Task: estimate the transition-state theory on rev-vdW-DF2//r²SCAN+rVV10 result for bis(ethylcyclopentadienyl)ruthenium adsorbed on a full inhibitor layer of benzaldehyde (bound by benzaldehyde → benzaldehyde*; 2.2 per nm²) on bare TiN(100) (1.78 nm² cell) (remark: not checked against measurements; with estimated vibrations).
Answer: Arrhenius activation energy of molecular desorption (250 °C) 0.66 eV, log10 of the rate constant of molecular desorption in s⁻¹ (150 °C) 10.3, log10 of the rate constant of molecular desorption in s⁻¹ (250 °C) 11.9 and log10 of the rate constant of molecular desorption in s⁻¹ (350 °C) 12.9

Q: What does transition-state theory on HSE06-D3(BJ)//r²SCAN+rVV10 give for bis(cyclopentadienyl)dimethylhafnium adsorbed on w-CoO(0001) with a bridging OH density of 5.7 × 10¹⁴ cm⁻² (Co native oxide model) (A = 1.40 nm² per cell) (remark: not checked against measurements)?
A: The Arrhenius activation energy of molecular desorption (250 °C) is 0.76 eV, the log10 of the rate constant of molecular desorption in s⁻¹ (150 °C) is 8.5, the log10 of the rate constant of molecular desorption in s⁻¹ (250 °C) is 10.3, the log10 of the rate constant of molecular desorption in s⁻¹ (350 °C) is 11.4 and the log10 of the rate constant of molecular desorption in s⁻¹ (450 °C) is 12.3.